Computed values

Formula & Space group & Theory & Hole effective mass (harmonic mean over directions) [m0] & measured \\
\hline
tetragonal CuAlS2 (copper aluminium disulphide) & P4_2/m & HLE17 & 1.377 & CuAlS2 (I-42d): hole mass 1.1 m_e (single crystal, heavy holes, topmost valence band V1, from exciton translation mass 1.0-1.3, exciton reflectivity analysis) \\